When a Sb-on-Si substitution (Sb_Si) in palladium silicide (Pd₂Si) (P6̄2m, No. 189) (most favorable crystallographically distinct site, rich conditions limited only by the pure elements or spontaneous vacancies, no other intermetallics or compounds included) is calculated with r2SCAN meta-GGA (remark: not checked against measurements), the Sb impurity formation energy in the Pd-rich limit, referenced to bulk Sb is -1.32 eV and the Sb impurity formation energy in the Si-rich limit, referenced to bulk Sb is 0.75 eV.

When a N–La defect pair (N_O–La_Zr) in monoclinic ZrO₂ (ground-state configuration in each charge state) is calculated with DD-r²SCAN (remark: not checked against measurements), the Ω_rel for q = +3 with E_F at the valence-band maximum is 20.8 Å^3 and the relaxation volume in charge state +3 with the Fermi level at the conduction band minimum is 21.7 Å^3.

When a Hf–C defect pair (Hf_Al–C_O) in alpha-Al₂O₃ (charge +1, atom: C with 1 O at 1.73 Å, 3 Al at 1.97 to 2.01 Å and 1 Hf at 2.17 Å, part of the defect) is calculated with PBEsol ΔSCF on r²SCAN geometries (remark: such values missed their lab check; less sure, as charge may have moved towards the hole), the C 1s binding energy minus that of carbon substituting for aluminum in charge state +1 is -7.74 eV.

When a Ga atom (bonded to 4 O; 3.17 Å from the defect) at an O vacancy with two H 3.4 and 5.8 Å away (charge +2; as one H on metal and a hydroxyl; the missing O was bonded to 2 Ga and 1 Zn; the metals nearest to the vacant site are Ga at 1.7 Å, Ga at 2.0 Å, Zn at 2.2 Å, Ga at 3.3 Å and Zn at 3.4 Å) in amorphous Ga-Zn oxide (Ga:Zn = 2:1) is calculated with r2SCAN meta-GGA (remark: such values missed their lab check; a learned potential made the glass; includes a lasting rearrangement of the glass), the quadrupole interaction constant C_Q of the ⁷¹Ga nucleus is -11.6 MHz and the EFG asymmetry parameter η is 0.89.

We ran optB88-vdW//rev-vdW-DF2 on (CH3)3CNH adsorbed on Al-terminated Al3Ta(110) precovered with 17.2 Al per nm² (1.4 nm² cell) (remark: the same calculation in rev-vdW-DF2 missed its lab check on clean surfaces) and found that its formation energy relative to CH₄(g), NH₃(g) and H₂(g) is 1.09 eV and its change in adsorption energy relative to the clean surface (positive = weaker binding) is -0.06 eV.

We ran DFT (PBEsol) on interstitial Zr in α-quartz GeO2 (P3121) (in the lowest form on its migration path) (remark: a rival form or path lies close; not checked against measurements) and found that its Ω_rel for q = +4 with E_F at the valence-band maximum is -5.5 Å^3 and its relaxation volume in charge state +4 with the Fermi level at the conduction band minimum is 14.5 Å^3.

We ran r²SCAN+rVV10 on a loss peak (mostly the O-H stretch of OH bonded to Ga) in the infrared difference spectrum (after less before, reacting groups only, field normal to the surface, 20 cm-1 line width) of the step O-AlCl2* + H2O → O-AlCl(OH)* + HCl (earlier: AlCl3 monomer binds at O-H and loses Cl as HCl) on amorphous InGaZnO₄ surface carrying 6.9 × 10¹⁴ OH/cm² (cell area 1.2 nm²) (remark: not checked against measurements; one small patch, and a learned potential made the glass; noisy force constants; the product may have lower forms) and found that its infrared (IR) absorption intensity lost per simulation cell, as for one line of the same height is 3.7 km/mol.

We ran r²SCAN on HSE06 geometries on a Nb–C defect pair (Nb_Hf–C_O) in m-HfO₂ (charge 0, spin 1/2, on the O site with 4 Hf at a mean 2.20 Å, about C1 symmetry, nucleus: C with 1 Nb at 2.00 Å and 3 Hf at 2.26 to 2.37 Å, part of the defect and with the most spin) (remark: this charge is never the stable one) and found that its N↑ − N↓ in the atom's Voronoi cell is 0.680 electrons.